According to WC, ordered Mg₀.₅Zn₀.₅S (Pmc2₁) (remark: doubtful: it includes the strain energy of another functional's geometry) has an energy relative to the R3m phase of -10.09 meV/atom.
At the rev-vdW-DF2 level, r-BS (R3̄m) shows an energy relative to the R3m phase of -6.97 meV/atom.